Relaxed structures from a DFT study of Co(CO)3(NO) adsorbed on Co/Si-terminated CoSi(100) precovered with 4.3 I per nm²

They can include metastable forms and reference structures, such as a clean host or a free molecule. Learned potentials proposed many of the starting structures, and made any amorphous part.

A slab (Co48I5Si48), relaxed in rev-vdW-DF2 with the first 48 atoms held:
101
Lattice="12.4992 0 0 -3.1248 9.3744 0 0 0 27.5" pbc="T T F"
Co 0 2.219 6
Co 6.25 2.219 6
Co 3.125 5.344 6
Co 9.374 5.344 6
Co 0 8.469 6
Co 6.25 8.469 6
Si 0.983 0 6.055
Si 7.232 0 6.055
Si 4.107 3.125 6.055
Si 10.357 3.125 6.055
Si 0.983 6.25 6.055
Si 7.232 6.25 6.055
Si 4.687 0.58 6.874
Si 10.937 0.58 6.874
Co 2.468 1.562 6.929
Co 8.718 1.562 6.929
Si 1.562 3.704 6.874
Si 7.812 3.704 6.874
Co -0.657 4.687 6.929
Co 5.593 4.687 6.929
Si -1.562 6.829 6.874
Si 4.687 6.829 6.874
Co 2.468 7.812 6.929
Co 8.718 7.812 6.929
Co 4.687 2.468 8.21
Co 10.937 2.468 8.21
Co 1.562 5.593 8.21
Co 7.812 5.593 8.21
Co -1.562 8.718 8.21
Co 4.687 8.718 8.21
Si 0.58 1.562 8.264
Si 6.829 1.562 8.264
Si 3.704 4.687 8.264
Si 9.954 4.687 8.264
Si 0.58 7.812 8.264
Si 6.829 7.812 8.264
Co 5.344 0 9.138
Co 11.594 0 9.138
Si 3.125 0.983 9.084
Si 9.374 0.983 9.084
Co 2.219 3.125 9.138
Co 8.469 3.125 9.138
Si 0 4.107 9.084
Si 6.25 4.107 9.084
Co -0.906 6.25 9.138
Co 5.344 6.25 9.138
Si 3.125 7.232 9.084
Si 9.374 7.232 9.084
Co 0.017 2.22 10.416
Co 6.264 2.211 10.415
Co 3.141 5.342 10.422
Co 9.386 5.343 10.424
Co 0.016 8.467 10.416
Co 6.268 8.472 10.417
Si 4.107 3.115 10.485
Si 10.362 3.119 10.485
Si 0.988 6.239 10.486
Si 7.239 6.246 10.488
Si -2.136 9.367 10.482
Si 4.112 9.368 10.489
Si 4.701 0.55 11.318
Si 10.953 0.562 11.32
Co 2.486 1.533 11.332
Co 8.731 1.538 11.339
Si 1.581 3.68 11.328
Si 7.823 3.687 11.326
Co -0.64 4.659 11.332
Co 5.609 4.653 11.3
Si -1.548 6.806 11.323
Si 4.697 6.805 11.303
Co 2.488 7.779 11.331
Co 8.737 7.788 11.332
Co 4.72 2.48 12.587
Co 10.973 2.496 12.589
Co 1.596 5.608 12.59
Co 7.852 5.634 12.607
Co -1.521 8.741 12.585
Co 4.736 8.721 12.592
Si 0.569 1.524 12.779
Si 6.818 1.513 12.789
Si 3.702 4.649 12.84
Si 9.941 4.642 12.789
Si 0.566 7.763 12.786
Si 6.838 7.792 12.807
Si 6.335 4.065 13.449
Co 5.335 6.173 13.407
Si 3.24 0.909 13.541
Si 9.497 0.928 13.536
Co 2.207 3.021 13.473
Co 8.432 3.034 13.484
Si 0.117 4.044 13.543
Co -0.921 6.147 13.468
Si 3.241 7.156 13.531
Si 9.498 7.184 13.543
Co 2.21 9.266 13.462
Co 8.467 9.292 13.462
I 2.485 2.059 15.876
I 8.728 2.055 15.876
I -0.647 5.217 15.872
I 8.686 8.312 15.865
I 2.501 8.36 15.871
